At the PET-OMAD-S (machine-learned potential) level, orthorhombic In2Al3P4As (space group Imm2, orthorhombic) shows an isotropic shear modulus μ (Hill approximation) of 34.70 GPa, a VRH-averaged elastic modulus E of 89.66 GPa, a ν (Hill average) of 0.292, an empirically predicted hardness HV of 5.240 GPa, a polycrystalline longitudinal sound velocity of 5.633 km s⁻¹ and a S-wave velocity of the polycrystalline material of 3.053 km s⁻¹.

According to PBEsol+DMFT, Na substituting for Fe in FeSi2 (space group P4/mmm) (25% Na) has a max. long-lived d moment (PM state) of 0.698 μ_B and a largest equal-time local magnetic moment of any d shell of 1.661 μ_B.

According to SevenNet-0 (machine-learned potential), tin incorporated on the gallium sublattice (site 3 of 4) in monoclinic Ga2AlAsSb2 (space group Pm, monoclinic) (1 of 8 replaced) has a substitution energy of 0.5 eV.

According to HISS, the (11-20) surface of CaPb2Te3 (space group P-3m1) (11.3 Å film) has an ionization energy of 4.9 eV.

At the HSE12 level, monoclinic Sc8AgAu3Hg2Al2 (space group Cm, monoclinic) shows a calculated electronic band gap of 0.0 eV.

At the r²SCAN level, a (001) film of Ni4Au2Si7 (about 8 Å thick) shows a density of states N(E) averaged over approximately EF ± 0.2 eV of 0.460 states/eV per atom.

According to r2SCAN+rVV10, the (111) surface of cubic Ni6Zn2N (space group Fm-3m, cubic) (16.6 Å thick film) has an electron work function of 5.3 eV.

At the r2SCAN+D3(BJ)-ATM+SOC level, orthorhombic Si8CGe7 (space group Pmm2, orthorhombic) shows a calculated occupied-unoccupied gap of 0.000 eV.

According to DD-RSH-CAM, Sb substituting for Te (next to 2 Cd, 1 Mg and 1 Zn) in Mg2CdZnTe4 (space group Cm) (1 in 16) (remark: doubtful) has a total spin moment ms of the cell of 0.500 μ_B and a maximum site-projected spin moment of 0.213 μ_B.

According to GGA-PBEsol, cubic CrRh3 (space group Pm-3m, cubic) has a density of states N(E) averaged over approximately EF ± 0.4 eV of 0.996 states/eV per atom, a spin polarisation of the electronic states near the Fermi level of 32.60 % and a maximum site-projected spin moment of 1.714 μ_B.

At the GGA-PBEsol level, gallium incorporated on the indium sublattice in hexagonal RaIn2P2 (space group P63/mmc, hexagonal) (1 of 12 replaced) (remark: doubtful) shows a substitution energy of 0.1 eV.

At the MACE-MPA-0+D3(BJ) (machine-learned potential) level, monoclinic Ga6P5Sb (space group Cm, monoclinic) (remark: without LO-TO splitting) shows a highest Γ-point phonon frequency of 419 1/cm.

At the GGA-PBEsol level, gadolinium incorporated on the vanadium sublattice in monoclinic lanthanum vanadate (1 of 4 replaced) shows an a-axis lattice constant of 6.856 angstrom, a b lattice parameter of 7.131 angstrom, a unit-cell edge length c of 8.313 angstrom, an average nearest-neighbor distance at the 4-coordinate dopant site of 2.167 angstrom and a per-atom volume change ΔV/V0 of 0.503 %.

At the optB88-vdW level, hexagonal ZrRu17 (space group P-6m2, hexagonal) (widely separated impurity pair) (remark: doubtful: it includes the strain energy of another functional's geometry) shows an E_int of the pair (< 0 for attraction) of 0.162 eV.

According to r²SCAN, a neutral lanthanum-on-ruthenium antisite in double perovskite LiLa2RuO6 (40-atom supercell, referenced to the pure elements) (remark: not the ground state) has a formation energy of 0.7 eV.

According to GGA-PBEsol, a neutral vacant sulfur site in hexagonal LaSF (lanthanum fluorosulfide) (space group P63/mmc, hexagonal) (calculated in a cell of 24 atoms) has a mean radial displacement of the defect's first coordination shell (positive outward) of -0.016 angstrom and a largest host-atom relaxation distance of 0.071 angstrom.